Calculations on interstitial H near the interface of amorphous SiO2 on amorphous InGaZnO4 (model 2) (5.1 Å into the amorphous InGaZnO4 from interface 2, bonded to 1 O at charge +1, bonded to 1 Ga at charge -1) with HISS (remark: one site in one model; one charge is only metastable; the same calculation in HSE06 missed its lab check) yield a defect level (+1/-1) above EV of a-InGaZnO4 of 4.40 eV.

Calculations on oxygen interstitial close to the amorphous Al2O3/amorphous InGaZnO4 interface (2.3 Å into the amorphous Al2O3 from interface 1, bonded to 1 Al + 1 In + 1 O at charge +1, bonded to 2 Al + 1 In at charge -2) with TASK (remark: one site in one model; one charge is only metastable; the glass itself may hold the carrier; includes a wider rearrangement of the stack; not converged with the cell's size; the same calculation in HSE06 missed its lab check) yield a defect level (+1/0) above EV of a-InGaZnO4 of 0.06 eV.

With TASK, we obtain for an O vacancy near the interface of amorphous HfO2 on amorphous InGaZnO4 (5.2 Å into the amorphous InGaZnO4 from interface 2, at a site bonded to 1 Ga + 2 In) (remark: one site in one model; the glass itself may hold the carrier; includes a wider rearrangement of the stack; not converged with the cell's size; a lower structure may be missing; the same calculation in HSE06 missed its lab check) a defect level (+2/0) above EV of a-InGaZnO4 of 1.90 eV.